DFT results

According to DFT-HSE06, LaS2 (space group C2/m) (remark: doubtful: it includes the strain energy of another functional's geometry) has a ΔH_f of -2.0 eV/atom. When LaS2 (phase not stated) is measured, the formation enthalpy is -656 kJ/mol (298 K).
According to MACE-MPA-0 (machine-learned potential), Ag3Ru5 (space group Amm2, No. 38) has a ΔH_f of 0.6 eV/atom.
At the DFT (LDA) level, Mg2SiGeAs4 (space group I-4, No. 82) shows a ΔH_f of -0.3 eV/atom.
According to RPA@r²SCAN, CoMoTa2 (space group P4/mmm, No. 123) has a ΔH_f of -0.1 eV/atom.